amorphous aluminum-nitrogen (50 at.% Al and 50 at.% N), F_{N}, avg. over sites, E_F = 0 at the VBM, F2 and N2 molecule references by HSE06 (remark: this method failed its lab check in oxides; a learned potential made the glass) → formation energy (charge +2) -5.59 eV
amorphous C70H30 at 2.675 g/cm³ by r²SCAN+rVV10 (remark: a learned potential made the glass; the glass is under strong stress; this method failed its lab check; its conductivities tend to be low) → Allen-Feldman thermal conductivity (100 K) 0.460 W/(m K), Allen-Feldman thermal conductivity (150 K) 0.870 W/(m K), Allen-Feldman thermal conductivity (200 K) 1.29 W/(m K), Allen-Feldman thermal conductivity (250 K) 1.68 W/(m K), Allen-Feldman thermal conductivity (400 K) 2.57 W/(m K), Allen-Feldman thermal conductivity (500 K) 2.95 W/(m K)